{"formula": "rhombohedral Cd₂InSbO₆", "sg": "R3, no. 146", "xc": "SevenNet-0+D3(BJ) (machine-learned potential)", "remark": "without LO-TO splitting", "highest optical phonon frequency at Γ [cm⁻¹]": 662}